formula	case	method	remark	result
InGaZnO4 (amorphous, quench rate = 270 K/ps)	In atom (bonded to 4 O; 3.57 Å from the defect) at an O vacancy (charge +2; the missing O was bonded to 2 In, 1 Ga and 1 Zn; nearest metals In at 2.3 Å, Zn at 2.5 Å, In at 3.0 Å, Ga at 3.3 Å and Ga at 3.4 Å)	DFT (r2SCAN)	such values missed their lab check, which had only other elements; a learned potential made the glass; includes a lasting rearrangement of the glass	¹¹⁵In quadrupole coupling C_Q (eQV_zz/h) -127 MHz; electric-field-gradient (EFG) asymmetry η 0.88
amorphous In-Ga-Zn-O (In:Ga:Zn = 4:1:1)	In atom (bonded to 6 O; 3.63 Å from the defect) at an O vacancy holding two H (charge 0; as two H on metals; the missing O was bonded to 4 In; nearest metals In at 2.2 Å, In at 2.2 Å, In at 2.2 Å, In at 2.3 Å and In at 3.7 Å)	LAK on r2SCAN geometries	such values missed their lab check, which had only other elements; a learned potential made the glass; includes a lasting rearrangement of the glass	¹¹⁵In quadrupole coupling C_Q (eQV_zz/h) -181 MHz
amorphous In-Ga-Zn-O (In:Ga:Zn = 4:2:3)	In atom (bonded to 6 O; 3.67 Å from the defect) at an O vacancy holding one H (charge +1; as H on metal; the missing O was bonded to 3 In and 1 Zn; nearest metals In at 2.1 Å, In at 2.3 Å, Zn at 2.4 Å, In at 2.7 Å and Zn at 3.1 Å)	HSE06 on r2SCAN geometries	such values missed their lab check, which had only other elements; a learned potential made the glass	¹¹⁵In quadrupole coupling C_Q (eQV_zz/h) -121 MHz
a-In2O3	In atom (with a share of the trapped electrons; neighbours O at 2.13, 2.19, 2.28 and 2.61 Å; nearest metal In at 3.04 Å; 1.51 Å from the defect) at an O vacancy (charge 0; the missing O was bonded to 3 In; nearest metals In at 1.5 Å, In at 1.8 Å, In at 3.0 Å, In at 3.6 Å and In at 3.7 Å)	LAK on r2SCAN geometries	such values missed their lab check, which had only other elements; a learned potential made the glass	¹¹⁵In quadrupole coupling C_Q (eQV_zz/h) -249 MHz; electric-field-gradient (EFG) asymmetry η 0.38